Within SCAN, Mo4As7P [P3m1] (remark: doubtful: it includes the strain energy of another functional's geometry) is found to have an alloy formation enthalpy from the P-6m2 parent compounds MoAs2 and MoP2 of 6.646 meV atom⁻¹.